Computed values

formula & case & theory & remark & thermochemical reaction threshold ΔE(0 K) [eV] \\
\hline
Cl atom elimination from ZrF$_{2}$Cl$_{2}$ upon gas-phase electron capture to leave the ZrF$_{2}$Cl⁻ anion & - & ωB97M-V//ωB97X-D3(BJ) & not checked against measurements & 3.85 \\
the gas-phase ion-pair formation e⁻ + CF3COMe → CH3C(O)CF2⁺ + F⁻ + e⁻ & parent molecule: 1,1,1-trifluoroacetone & B2GP-PLYP-D3(BJ)//ωB97X-D3(BJ) & not checked against measurements & 10.23 \\
gas-phase dissociative electron attachment e⁻ + NiF(dmap) → NiF + dmap⁻ & dmap: 1-dimethylamino-2-propoxo & r²SCAN-D4//ωB97X-D3(BJ) & not checked against measurements; an electronic state is unsure & 3.11 \\
the gas-phase dissociative ionization e⁻ + ZnEt2(py) → ZnEt(py)⁺ + C2H5 + 2 e⁻ & py: pyridine & B2GP-PLYP-D3(BJ)//ωB97X-D3(BJ) & not checked against measurements & 7.29 \\
SiCl$_{2}$⁺ + SiCl$_{3}$⁻ channel in the electron-impact ion-pair dissociation of gas-phase Si(SiCl$_{3}$)Cl$_{2}$ & - & r²SCAN-D4//ωB97X-D3(BJ) & not checked against measurements & 8.30 \\
dissociative ionization of gas-phase AlH$_{2}$(NCO) by electron impact to give AlH(NCO)⁺ + H + 2e⁻ & - & ωB97M-V//ωB97X-D3(BJ) & not checked against measurements & 10.81 \\
the gas-phase dissociative ionization e⁻ + AlCpCl2 → AlCpCl + Cl⁺ + 2 e⁻ & - & B2GP-PLYP-D3(BJ)//ωB97X-D3(BJ) & not checked against measurements & 17.68 \\
electron-induced loss of a singly charged chlorine cation from gas-phase LaCl$_{3}$(PH$_{3}$) leaving neutral LaCl$_{2}$(PH$_{3}$) and 2 free electrons & - & B2GP-PLYP-D3(BJ)//ωB97X-D3(BJ) & not checked against measurements & 18.43 \\